Crystal	Case	Theory	Remark	Atoms-in-molecules (AIM) charge on the C undergoing attack [e]	net Bader charge of the other C atom of the double bond [e]	Bader charge of the nitrogen from the molecule [e]	Transferred-H Bader charge [e]
hydrogenated amorphous carbon (a-C:H, 36 at.% H, C96H54 cell)	reaction C=C + NH3 → C(NH2)-CH of one molecule with one C=C bond, at one 1.35 Å bond picked as typical, with the attacked C bonded to 3 C, and the double bond's other C to 1 H and 2 C at angles of 120° and 124° to the bond, in the product	r2SCAN+rVV10	the glass is a bond-switching model	0.37	0.05	-1.14	0.00